r²SCAN run on Li2BF5 (I4_1/amd) finished: lattice constant a = 5.171 Å, lattice constant c = 11.84 Å, density = 2.511 g/cm³, mean distance to the nearest neighbour = 1.611 Å, mean distance from Li to its 6 nearest neighbours = 2.021 Å
HISS run on Ag2BaSi2 (I4/mmm) finished: lowest optical phonon at the zone centre (negative if imaginary) = 73.17 cm⁻¹